{"compound": "MgLa2InN", "space_group": "P4/mmm", "method": "SevenNet-l3i5 (machine-learned potential)", "formation energy [eV per atom]": -0.76}
{"compound": "Pd₂Ta", "space_group": "I4/mmm", "method": "DFT (PBEsol)", "formation energy [eV per atom]": -0.47}
{"compound": "RhCu3Al4", "space_group": "P4/mmm", "method": "HSE06 hybrid DFT", "formation energy [eV per atom]": -0.48}
{"compound": "K2SnCl2I4", "space_group": "C2/m", "method": "r2SCAN+D3(BJ)-ATM", "formation energy [eV per atom]": -1.39}
{"compound": "BaCuZnIn", "space_group": "R3m", "method": "DFT (PBEsol)", "formation energy [eV per atom]": -0.18}
{"compound": "HfSnS3Te", "space_group": "P3m1", "method": "optB86b-vdW", "remark": "doubtful: it includes the strain energy of another functional's geometry", "formation energy [eV per atom]": -0.97}
{"compound": "Ag₂Bi₂O₂SSe", "space_group": "P4mm", "method": "r2SCAN+rVV10", "formation energy [eV per atom]": -0.77}
{"compound": "AuCdCuGeS₃Te", "space_group": "P1", "method": "vdW-DF3-opt2", "remark": "doubtful: it includes the strain energy of another functional's geometry", "formation energy [eV per atom]": -0.28}
{"compound": "AsIn₃P₂", "space_group": "C222", "method": "OFR2", "remark": "doubtful: it includes the strain energy of another functional's geometry", "formation energy [eV per atom]": -0.31}
{"compound": "AlGaSSe₂", "space_group": "Cc", "method": "PBEsol+D3", "formation energy [eV per atom]": -0.77}
{"compound": "C₄NbTa₂Ti", "space_group": "Pmm2", "method": "DFT-LDA", "formation energy [eV per atom]": -0.76}
{"compound": "Cl₂ILi", "space_group": "P6₃/mmc", "method": "SCAN+rVV10", "formation energy [eV per atom]": -1.23}
{"compound": "LaMg₂Si₂", "space_group": "P4/mmm", "method": "WC", "formation energy [eV per atom]": -0.51}
{"compound": "AuInSn₂", "space_group": "P4/mmm", "method": "DFT-LDA", "remark": "doubtful: it includes the strain energy of another functional's geometry", "formation energy [eV per atom]": 0.03}
{"compound": "Au₂MgO₄", "space_group": "I4₁/a", "method": "r2SCAN+D3(BJ)", "formation energy [eV per atom]": -0.99}
{"compound": "AsNbO₆Sn", "space_group": "P312", "method": "SOGGA", "formation energy [eV per atom]": -1.82}